DFT results

Compound; System; Method; Remark; O transfer energy from the film into the electrode [eV]
short-circuited V(110)/Hf0.5Zr0.5O2(001)/V(110) capacitor with a polar Pca2_1 film; 8 cation planes thick, ordered alloy, bcc V strained to fit the film, abrupt single-domain model, polarization counted from cubic fluorite, polarized from bottom to top, with one O moved from the film's outermost layer into the electrode at the bottom interface, one per 79 Å², neutral cell; r²SCAN+rVV10; this method missed its lab check; 0.75
ferroelectric orthorhombic (Pca2_1) HfO2(001) sandwiched between IrAl(110) electrodes under short-circuit conditions; 8 cation planes thick, CsCl-type IrAl strained to fit the film, abrupt single-domain model, polarization counted from cubic fluorite, polarized from bottom to top, with one O moved from the film's outermost layer into the electrode at the top interface, one per 79 Å², neutral cell; PBEsol with a finer k-mesh on r²SCAN+rVV10 geometries; the same calculation in r2SCAN+rVV10 missed its lab check; 3.62
zero-bias junction of FE HfO2(001) (Pca2_1) with O-terminated IrO2(100) on both sides; 8 cation planes thick, rutile IrO2 strained to fit the film, abrupt single-domain model, polarization counted from cubic fluorite, polarized from bottom to top, with one O moved from the film's outermost layer into the electrode at the bottom interface, one per 79 Å², neutral cell; PBEsol on r²SCAN+rVV10 geometries; "the same calculation in r2SCAN+rVV10 missed its lab check; the electrode is strained by up to 5.1%; includes a slide or shear of the stack; the film became distorted at an interface"; 4.46
short-circuited Ru(0001)/HfO2(001)/Ru(0001) capacitor with a polar Pca2_1 film; 8 cation planes thick, hcp Ru strained to fit the film, abrupt single-domain model, polarization counted from cubic fluorite, polarized from bottom to top, with one O moved from the film's outermost layer into the electrode at the top interface, one per 79 Å², neutral cell; LDA on r²SCAN+rVV10 geometries; "the same calculation in r2SCAN+rVV10 missed its lab check; the electrode is strained by up to 6.4%"; 4.10
short-circuited Al(110)/ZrO2(001)/Al(110) capacitor with a polar Pca2_1 film; 8 cation planes thick, fcc Al strained to fit the film, abrupt single-domain model, polarization counted from cubic fluorite, polarized from bottom to top, with one O moved from the film's outermost layer into the electrode at the top interface, one per 80 Å², neutral cell; RPBE on r²SCAN+rVV10 geometries; "the same calculation in r2SCAN+rVV10 missed its lab check; the electrode is strained by up to 6.5%; an electrode reconstructed"; 0.32
a shorted capacitor of polar (Pca21) ZrO2 (001) between CoAl(110) electrodes; 8 cation planes thick, CsCl-type CoAl strained to fit the film, abrupt single-domain model, polarization counted from cubic fluorite, polarized from bottom to top, with one O moved from the film's outermost layer into the electrode at the top interface, one per 80 Å², neutral cell; RPBE on r²SCAN+rVV10 geometries; "the same calculation in r2SCAN+rVV10 missed its lab check; the electrode is strained by up to 6.5%"; 3.04
short-circuited Zr(0001)/Hf0.5Zr0.5O2(001)/Zr(0001) capacitor with a polar Pca2_1 film; 8 cation planes thick, ordered alloy, hcp Zr strained to fit the film, abrupt single-domain model, polarization counted from cubic fluorite, polarized from bottom to top, with one O moved from the film's outermost layer into the electrode at the bottom interface, one per 79 Å², neutral cell; PBEsol with a finer k-mesh on r²SCAN+rVV10 geometries; "the same calculation in r2SCAN+rVV10 missed its lab check; the electrode is strained by up to 6.6%; an electrode reconstructed"; -0.17
short-circuited W(110)/ZrO2(001)/W(110) capacitor with a polar Pca2_1 film; 8 cation planes thick, bcc W strained to fit the film, abrupt single-domain model, polarization counted from cubic fluorite, polarized from bottom to top, with one O moved from the film's outermost layer into the electrode at the top interface, one per 80 Å², neutral cell; PBEsol on r²SCAN+rVV10 geometries; the same calculation in r2SCAN+rVV10 missed its lab check; 2.87
zero-bias junction of FE Hf0.5Zr0.5O2(001) (Pca2_1) with O-terminated RuO2(100) on both sides; 8 cation planes thick, ordered alloy, rutile RuO2 strained to fit the film, abrupt single-domain model, polarization counted from cubic fluorite, polarized from bottom to top, with one O moved from the film's outermost layer into the electrode at the top interface, one per 79 Å², neutral cell; RPBE on r²SCAN+rVV10 geometries; "the same calculation in r2SCAN+rVV10 missed its lab check; the film became distorted at an interface"; 4.58